Computed values

Crystal; Symmetry; Case; Theory; Magnetic moment (per 2-atom cell, at 0% shear strain) [μB]; Magnetic moment (per 2-atom cell, at 1.4% shear strain) [μB]; Magnetic moment (per 2-atom cell, at 3.5% shear strain) [μB]; Magnetic moment (per 2-atom cell, at 7% shear strain) [μB]; Magnetic moment (per 2-atom cell, at 10.5% shear strain) [μB]
Co; P6₃/mmc; sheared along [21̄1̄0] on (0001), cell otherwise free to relax; PBEsol; 3.14; 3.14; 3.15; 3.15; 3.17